First-principles data

crystal & space group & system & functional & remark & result \\
\hline
Cs$_2$SiF$_6$ (caesium hexafluorosilicate) & Fm$\bar{3}$m & positive charge carriers (holes) & HSE06+SOC & The holes are so heavy that they may hop rather than move in bands, which the calculation assumes & Seebeck coefficient at 300 K (doping 1e+18 per cm³) 878 μV/K; Seebeck coefficient at 300 K (doping 1e+19 per cm³) 680 μV/K; Seebeck coefficient at 300 K (doping 1e+20 per cm³) 482 μV/K; Seebeck coefficient at 300 K (doping 1e+21 per cm³) 282 μV/K \\
spinel magnesium thioaluminate & - & - & r2SCAN meta-GGA & - & vibrational free energy (50 K) 50 meV/atom; vibrational free energy (100 K) 49 meV/atom; vibrational free energy (200 K) 39 meV/atom; vibrational free energy (298 K) 20 meV/atom; vibrational free energy (600 K) -77 meV/atom; vibrational free energy (1000 K) -264 meV/atom \\
MnAsS$_4$ & C2/m & evaluated at temperature T = 600 K & r2SCAN+rVV10 & - & frequency below which heat is carried (50%) 72 cm-1; frequency below which heat is carried (90%) 159 cm-1 \\
PbPdF4 & I4/mcm & - & r2SCAN meta-GGA & - & vibrational free energy (50 K) 40 meV/atom; vibrational free energy (100 K) 36 meV/atom; vibrational free energy (200 K) 18 meV/atom; vibrational free energy (298 K) -10 meV/atom; vibrational free energy (600 K) -137 meV/atom; vibrational free energy (1000 K) -362 meV/atom \\
Hf2TeS6 & C2/m & electrons & HSE06+SOC & - & highest power factor over relaxation time (300 K) 8.2 ×10¹⁰ W/(m K² s); highest power factor over relaxation time (600 K) 20 ×10¹⁰ W/(m K² s); highest power factor over relaxation time (900 K) 37 ×10¹⁰ W/(m K² s) \\
Ag2CdSnSe2S2 & C2 & - & r2SCAN+rVV10 and r2SCAN & - & largest longitudinal e 0.35 C/m²; largest longitudinal d 9.8 pC/N; largest shear d 18.5 pC/N; size of hydrostatic d 0.0 pC/N; largest longitudinal g 95.1 mV m/N; largest thickness coupling k2 1.5 % \\
KLiPO3F·H2O & P21/c & holes & r2SCAN+SOC & The holes are so heavy that they may hop rather than move in bands, which the calculation assumes & Seebeck coefficient at 900 K (doping 1e+18 per cm³) 823 μV/K; Seebeck coefficient at 900 K (doping 1e+19 per cm³) 624 μV/K; Seebeck coefficient at 900 K (doping 1e+20 per cm³) 426 μV/K; Seebeck coefficient at 900 K (doping 1e+21 per cm³) 225 μV/K \\
β-yttrium sulfide fluoride & - & - & r2SCAN meta-GGA & has imaginary modes & electronic permittivity 4.36; refractive index 2.09; birefringence 0.010; reflectance below the gap 0.124; electronic polarisability 7.48 Å³ per formula unit; highest polar longitudinal frequency 496 cm-1 \\